{"compound": "GaSc₂YC", "space_group": "P4/mmm", "method": "r²SCAN", "density [g/cm³]": 4.432, "mean distance to the nearest neighbour [Å]": 2.470, "lattice constant a [Å]": 4.507, "lattice constant c [Å]": 4.807, "mean distance from the Ga site to its 12 nearest neighbours [Å]": 3.259}
{"compound": "Ru₂InYO₇", "space_group": "Imma", "method": "r²SCAN+rVV10", "remark": "not the ground state", "formation energy [eV per atom]": -1.99}